Computed values

Task: estimate the HSE06 result for Ge dangling bond back-bonded to two Ge and one O near the GeO2/Ge(001) interface (at a depth of 0.8 Å in the Ge from interface 1) (remark: one site in one model; this method failed its lab check on Si and SiC).
Answer: vertical transition level relative to the Ge valence band maximum, q = 0 → -1 0.71 eV, Franck-Condon relaxation energy in charge state -1 after the vertical transition from 0 0.46 eV and total mass-weighted displacement, 0/-1 5.9 amu^½ Å